Calculated properties

Calculations on an arsenic atom occupying a selenium lattice site (site 2 of 4) in triclinic RbKSe3 (P1) (site fraction 1/18) with PET-OMat-S (machine-learned potential) yield a ΔE_sub of 1.3 eV.

Calculations on a germanium atom occupying an aluminum lattice site in rhombohedral GaAlO3 (R32) (site fraction 1/8) with PET-OMAD-S (machine-learned potential) yield a ΔE_sub of 4.7 eV.

With DFT-PBEsol, we obtain for a gold atom occupying a magnesium lattice site in layered perovskite Rb2MgF4 (site fraction 1/5) a ΔE_sub of 8.9 eV.

Calculations on an indium atom occupying a barium lattice site in cubic perovskite barium tin oxide (site fraction 1/8) with PET-OMat-S (machine-learned potential) yield a ΔE_sub of 4.9 eV.